First-principles data

Within r²SCAN, Mo2CuLiNa2O8 (space group C2/m, no. 12) is found to have a density of 4.06 g/cm^3, a decomposition energy (negative if stable) of 45 meV per atom and an atomisation energy per atom of 4.99 eV atom⁻¹.
Au3TlSe2 (space group R-3m, no. 166) was studied in r2SCAN+rVV10, where its density equals 9.21 g/cm^3 and its atomisation energy per atom equals 3.31 eV atom⁻¹.
PuSI (space group Pmmn, no. 59) was studied in r2SCAN+rVV10, where its density equals 6.22 g/cm^3, its decomposition energy (negative if stable) equals 42 meV per atom and its atomisation energy per atom equals 4.53 eV atom⁻¹.
Within r²SCAN, GdNb2B2H4 (space group Cmmm) is found to have a density of 7.32 g/cm^3, an atomisation energy per atom of 4.85 eV atom⁻¹ and an electronic density of states at the Fermi level N(E_F) of 0.291 per eV per atom.
sodium ozonide (NaO3) (space group Imm2, no. 44) was studied in GGA-PBE, where its density equals 2.07 g/cm^3, its decomposition energy (negative if stable) equals 6 meV per atom and its atomisation energy per atom equals 3.20 eV atom⁻¹.
Within r²SCAN, CoCaH3 (space group Pm-3m, no. 221) is found to have a density of 3.87 g/cm^3 and an atomisation energy per atom of 3.28 eV atom⁻¹.
Ag2RbF7 (space group C2/c, no. 15) was studied in r²SCAN, where its density equals 4.37 g/cm^3, its decomposition energy (negative if stable) equals -8 meV per atom and its atomisation energy per atom equals 2.88 eV atom⁻¹.
Within r2SCAN+rVV10, NaUF6 (space group R-3) is found to have a density of 5.02 g/cm^3, a decomposition energy (negative if stable) of -40 meV per atom and an atomisation energy per atom of 5.22 eV atom⁻¹.
vanadium phosphorus trisulfide (VPS3) (space group C2/m, no. 12) was studied in r2SCAN+rVV10, where its density equals 3.07 g/cm^3, its decomposition energy (negative if stable) equals -42 meV per atom and its atomisation energy per atom equals 4.33 eV atom⁻¹.
vanadium(II) oxide (VO) (space group P3m1, no. 156) was studied in r2SCAN+U, where its density equals 5.46 g/cm^3 and its decomposition energy (negative if stable) equals 67 meV per atom. In the lab, VO (Fm-3m) shows a density of 5.76 g/cm³ (288 to 298 K).
Within r2SCAN+D3, GdSeS (space group Cmce) is found to have a density of 6.11 g/cm^3 and a decomposition energy (negative if stable) of 101 meV per atom.
Within GGA-PBE, La4SbO4I (space group Cmmm) is found to have a density of 6.27 g/cm^3, a decomposition energy (negative if stable) of -41 meV per atom and an atomisation energy per atom of 6.19 eV atom⁻¹.
Within r2SCAN+U, Ca3Mn2Ge3O12 (space group I41/a) is found to have a density of 4.53 g/cm^3 and a decomposition energy (negative if stable) of -32 meV per atom. As measured, Ca3Mn2Ge3O12 (garnet, Ia-3d) has a density of 4.54 g/cm³ (X-ray density).
Within r2SCAN+U, PdFeRbF6 (space group I-4, no. 82) is found to have a density of 3.85 g/cm^3 and a decomposition energy (negative if stable) of 81 meV per atom.
Within r²SCAN, sodium metaborate dihydrate (NaH4BO4) (space group C2, no. 5) is found to have a density of 2.16 g/cm^3, a decomposition energy (negative if stable) of 39 meV per atom and an atomisation energy per atom of 4.38 eV atom⁻¹. Measurements on NaH4BO4 (triclinic, P-1) find a density of 1.909 g/cm³ (given as specific gravity).
NH4PBr4 (space group P-1, no. 2) was studied in r2SCAN+D4, where its density equals 2.71 g/cm^3.
Within r²SCAN, KLiAl2S4 (space group I-4) is found to have a density of 2.09 g/cm^3, a decomposition energy (negative if stable) of 95 meV per atom and an atomisation energy per atom of 4.09 eV atom⁻¹.
Within r²SCAN, Ti2Nb2AlC3 (space group P63/mmc) is found to have a density of 5.69 g/cm^3, an atomisation energy per atom of 6.84 eV atom⁻¹ and an electronic density of states at the Fermi level N(E_F) of 0.63 per eV per atom.
Within GGA-PBE, tribarium diarsenide (Ba3As2) (space group P-3m1, no. 164) is found to have a density of 4.85 g/cm^3, a decomposition energy (negative if stable) of 27 meV per atom and an atomisation energy per atom of 3.40 eV atom⁻¹. In experiments on Ba3As2 (phase not stated), the density is 4.1 g/cm³ (288 K).
Within r²SCAN, Sn2Cu5S7 (space group C2, no. 5) is found to have a density of 4.74 g/cm^3, a decomposition energy (negative if stable) of 2 meV per atom, an atomisation energy per atom of 3.77 eV atom⁻¹ and an electronic density of states at the Fermi level N(E_F) of 0.37 per eV per atom.
Within r²SCAN, Be2Os (space group P-62m, no. 189) is found to have a density of 12.02 g/cm^3, a decomposition energy (negative if stable) of -6 meV per atom, an atomisation energy per atom of 5.57 eV atom⁻¹ and an electronic density of states at the Fermi level N(E_F) of 0.04 per eV per atom.
BeCN2 (space group P6_3/mmc, no. 194) was studied in r2SCAN+rVV10, where its density equals 2.52 g/cm^3, its decomposition energy (negative if stable) equals 330 meV per atom and its atomisation energy per atom equals 5.61 eV atom⁻¹.
Within r²SCAN, SnZrNi2S6 (space group R3, no. 146) is found to have a density of 4.54 g/cm^3, a decomposition energy (negative if stable) of 89 meV per atom and an atomisation energy per atom of 4.39 eV atom⁻¹.
Within r²SCAN, Co2BO6C (space group P-1, no. 2) is found to have a density of 4.47 g/cm^3, a decomposition energy (negative if stable) of 51 meV per atom, an atomisation energy per atom of 5.64 eV atom⁻¹ and an electronic density of states at the Fermi level N(E_F) of 0.14 per eV per atom.